Calculated properties

RuPt12Pd3 (P4/mmm, no. 123) / OFR2 / D(E) averaged from about 0.4 eV below to about 0.4 eV above E_F 1.502 states/eV per atom
VTiCN (R3m), neutral N vacancy (next to 3 Ti and 3 V), 32-atom cell / vdW-DF3-opt1 / D(E) averaged from about 0.4 eV below to about 0.4 eV above E_F 0.484 states/eV per atom
Ti8CO4 (P-4m2, no. 115) / DFT (r2SCAN) / D(E) averaged from about 0.4 eV below to about 0.4 eV above E_F 0.629 states/eV per atom
MnZnFe4O8 (F-43m, no. 216) / DFT (r2SCAN) (remark: doubtful: the average over energy may be far from the value at the Fermi level itself, and can even change the other way) / D(E) averaged from about 0.4 eV below to about 0.4 eV above E_F 0.308 states/eV per atom
MoReS3Se (P2/m, no. 10) / rVV10 / D(E) averaged from about 0.4 eV below to about 0.4 eV above E_F 0.456 states/eV per atom / shear modulus (VRH average) 29.44 GPa / polycrystalline Young's modulus (Hill) 73.76 GPa / Poisson's ratio ν_H in the Hill approximation 0.253
YPd4Au3 (Pmma, no. 51), Ag-on-Au substitution (site 2 of 3), site fraction 1/12 / HISS / D(E) averaged from about 0.4 eV below to about 0.4 eV above E_F 0.227 states/eV per atom
MgIrO4 (Pnc2) / DFT (PBEsol) / D(E) averaged from about 0.4 eV below to about 0.4 eV above E_F 0.658 states/eV per atom
Sn3Ge3Si2 (Pm), As substituting for Sn (next to 2 Ge, 1 Si and 1 Sn), 1 in 12 / DFT (LDA) / D(E) averaged from about 0.4 eV below to about 0.4 eV above E_F 0.159 states/eV per atom
La5In3O (Fmmm), Pb substituting for In (9-fold site), 1 in 12 / DFT (LDA) / D(E) averaged from about 0.4 eV below to about 0.4 eV above E_F 1.043 states/eV per atom
VHfNbC3 (P3m1, no. 156) / hybrid DFT (HSE06) / D(E) averaged from about 0.4 eV below to about 0.4 eV above E_F 0.235 states/eV per atom
Ta3In (Pm-3n, no. 223) / rev-vdW-DF2 / D(E) averaged from about 0.4 eV below to about 0.4 eV above E_F 1.238 states/eV per atom
PtIn5 (Fmmm, no. 69), Zn-on-In substitution (site 2 of 3), site fraction 1/20 / DFT (r2SCAN) / D(E) averaged from about 0.4 eV below to about 0.4 eV above E_F 0.252 states/eV per atom
PdNi7 (P4/mmm), Au substituting for Pd, 25% Au / DFT (r2SCAN) / D(E) averaged from about 0.4 eV below to about 0.4 eV above E_F 1.179 states/eV per atom / spin polarisation in the vicinity of the Fermi level -74.94 % / net spin magnetic moment per cell 21.63 μ_B / largest local magnetic moment (spin contribution) 0.821 μ_B
ordered Ta1.5Nb0.5WRu (Pmm2, no. 25) / TM / D(E) averaged from about 0.4 eV below to about 0.4 eV above E_F 0.544 states/eV per atom
Fe3Ir (Fm-3m, no. 225), Al-on-Fe substitution (next to 8 Fe), site fraction 1/24 / DFT (PBEsol) / D(E) averaged from about 0.4 eV below to about 0.4 eV above E_F 0.873 states/eV per atom / spin polarisation in the vicinity of the Fermi level -5.71 % / net spin magnetic moment per cell 66.12 μ_B / largest local magnetic moment (spin contribution) 2.703 μ_B
B2 nickel monoaluminide, Nb-on-Ni substitution, site fraction 1/16 / DFT (r2SCAN) / D(E) averaged from about 0.4 eV below to about 0.4 eV above E_F 0.499 states/eV per atom
MgV2O4 (I41/amd, no. 141), Zn-on-vanadium substitution, site fraction 1/8 / DFT (r2SCAN) / D(E) averaged from about 0.4 eV below to about 0.4 eV above E_F 0.409 states/eV per atom / spin polarisation in the vicinity of the Fermi level 7.12 % / net spin magnetic moment per cell 1.265 μ_B / largest local magnetic moment (spin contribution) 1.576 μ_B
Y8Au4MgInGa2 (P2/m, no. 10) / DFT (PBEsol) / D(E) averaged from about 0.4 eV below to about 0.4 eV above E_F 0.859 states/eV per atom / ΔE_mix vs. R-3m Y4Au2InGa and R-3m Y4Au2MgGa -2.057 meV per atom
PtNi6AgAl8 (Cmmm, no. 65), neutral Ni-site vacancy (site 3 of 3), 32 atoms per supercell / DFT (r2SCAN) / D(E) averaged from about 0.4 eV below to about 0.4 eV above E_F 0.360 states/eV per atom
MoRh2Al (P4/mmm, no. 123), neutral interstitial O, 32 atoms per supercell / HISS / D(E) averaged from about 0.4 eV below to about 0.4 eV above E_F 0.221 states/eV per atom
Ti2Ru (P4/mmm), neutral Ru vacancy, 24-atom cell / DFT (PBEsol) / D(E) averaged from about 0.4 eV below to about 0.4 eV above E_F 0.961 states/eV per atom
Ru5Co3Ge2Si6 (P4mm, no. 99) / DFT (PBEsol) / D(E) averaged from about 0.4 eV below to about 0.4 eV above E_F 0.404 states/eV per atom / spin polarisation in the vicinity of the Fermi level -12.71 % / largest local magnetic moment (spin contribution) 0.525 μ_B
LuCo3B2 (P6/mmm, no. 191), neutral Co-site vacancy, 36 atoms per supercell / r2SCAN+rVV10 / D(E) averaged from about 0.4 eV below to about 0.4 eV above E_F 0.506 states/eV per atom
Nb2Te3 (P21/m, no. 11) / mBEEF / D(E) averaged from about 0.4 eV below to about 0.4 eV above E_F 0.485 states/eV per atom
W4Cr5 (I4/mmm, no. 139), neutral interstitial O, 27 atoms per supercell / DFT (PBEsol) / D(E) averaged from about 0.4 eV below to about 0.4 eV above E_F 0.779 states/eV per atom
ordered Hf0.5Ti0.5NiSi (Pmn21, no. 31), neutral Ni-site vacancy (12-fold site), 24 atoms per supercell / DFT (r2SCAN) / D(E) averaged from about 0.4 eV below to about 0.4 eV above E_F 0.496 states/eV per atom
Ca2Pd3AuGa4 (C222, no. 21) / HSE12s / D(E) averaged from about 0.4 eV below to about 0.4 eV above E_F 0.422 states/eV per atom
CoPd3 (I4/mmm, no. 139) / DFT (PBEsol) / D(E) averaged from about 0.4 eV below to about 0.4 eV above E_F 1.292 states/eV per atom / spin polarisation in the vicinity of the Fermi level -51.00 % / largest local magnetic moment (spin contribution) 2.084 μ_B; vs lab value: CoPd3 (phase not stated): ordered moment = 2 μB (for Co, neutron diffraction)
ordered Sn0.25Si0.75 (P3m1, no. 156), neutral Si-site vacancy (site 6 of 6), 32 atoms per supercell / DFT (LDA) / D(E) averaged from about 0.4 eV below to about 0.4 eV above E_F 0.191 states/eV per atom
Ta2NbW6Al3 (Immm, no. 71) / DFT (PBEsol) / D(E) averaged from about 0.4 eV below to about 0.4 eV above E_F 0.902 states/eV per atom / shear modulus (VRH average) 52.80 GPa / polycrystalline Young's modulus (Hill) 147.1 GPa / Poisson's ratio ν_H in the Hill approximation 0.393 / longitudinal sound velocity v_l (polycrystalline) 4.567 km s⁻¹ / aggregate shear-wave velocity V_S 1.919 km s⁻¹
IrAg2Zn8 (Immm, no. 71), Au-on-Ag substitution, site fraction 1/8 / mBEEF / D(E) averaged from about 0.4 eV below to about 0.4 eV above E_F 0.254 states/eV per atom
Fe7Co (Pmmm, no. 47), neutral Fe-site vacancy (site 1 of 5), 32 atoms per supercell / DFT (PBEsol) / D(E) averaged from about 0.4 eV below to about 0.4 eV above E_F 0.933 states/eV per atom / spin polarisation in the vicinity of the Fermi level 15.24 % / largest local magnetic moment (spin contribution) 2.548 μ_B